DFT results

With ωB97X-D3(BJ), we obtain for gaseous InCl(NMe2)⁺ (singlet, in loosely held pieces, cation of: chloro(dimethylamido)indium) a In-Cl distance of 2.527 Å and a In-N distance of 5.545 Å. With ωB97X-D3(BJ), we obtain for gaseous InCl3(PMe3)⁻ (doublet, anion of: trichloro(trimethylphosphine)indium) a In-Cl distance (center to ligand) of 2.556 Å, a In-P distance of 2.627 Å, a smallest Cl-In-Cl angle of 117 degrees, a largest Cl-In-Cl angle of 118 degrees and a Cl-In-P angle of 81 degrees. Calculations on gaseous InCl2(OtBu) (name: (tert-butoxo)dichloroindium) with ωB97X-D3(BJ) yield a In-Cl distance (center to ligand) of 2.292 Å, a In-O distance of 1.950 Å, a Cl-In-Cl angle of 117 degrees, a smallest Cl-In-O angle of 117 degrees and a largest Cl-In-O angle of 127 degrees. Calculations on gaseous InCl2(NCO) with PBE0-D3(BJ) yield a In-Cl distance (centre to ligand) of 2.287 Å, a In-N distance (centre to ligand) of 2.006 Å, an intrinsic atomic orbital charge on the central In of 1.14 e and a Bader charge on the central In of 1.70 e. With PBE0-D3(BJ), we obtain for gaseous InCl2(Me-amd) (Me-amd: N,N'-dimethylacetamidinato) a In-Cl distance (centre to ligand) of 2.327 Å, a shortest In-N distance (centre to ligand) of 2.163 Å, a longest In-N distance (centre to ligand) of 2.167 Å, an intrinsic atomic orbital charge on the central In of 1.04 e and a Bader charge on the central In of 1.69 e. Calculations on the gas-phase ligand exchange In(CH3)3 + SiH2Cl2 → In(CH3)2Cl + SiH2ClCH3 with ωB97X-D3(BJ) yield a In-Cl distance (new bond in the first product) of 2.36 Å, a In-Cl Mayer bond order (new bond in the first product) of 0.92, a Hirshfeld charge on the In in the first product of 0.62 e, a Si-C distance (new bond in the second product) of 1.86 Å, a Si-C Mayer bond order (new bond in the second product) of 1.13 and a Hirshfeld charge on the Si in the second product of 0.35 e. With ωB97X-D3(BJ), we obtain for the pre-reaction complex of the gas-phase ligand exchange InCl$_{3}$ + SiH$_{3}$N(CH$_{3}$)$_{2}$ → In(N(CH$_{3}$)$_{2}$)Cl$_{2}$ + SiH$_{3}$Cl (singlet) a In-Cl distance (bond that the reaction breaks) of 2.32 Å, a In-Cl Mayer bond order (bond that the reaction breaks) of 0.97, a Si-N distance (bond that the reaction breaks) of 1.79 Å, a Si-N Mayer bond order (bond that the reaction breaks) of 0.89, a In-N distance (bond that the reaction forms) of 2.25 Å and a In-N Mayer bond order (bond that the reaction forms) of 0.38. Calculations on gaseous InCl2(NHtBu) (name: (tert-butylamido)dichloroindium) with ωB97X-D3(BJ) yield a In-Cl distance (center to ligand) of 2.302 Å, a In-N distance of 1.990 Å, a Cl-In-Cl angle of 114 degrees, a smallest Cl-In-N angle of 119 degrees and a largest Cl-In-N angle of 127 degrees.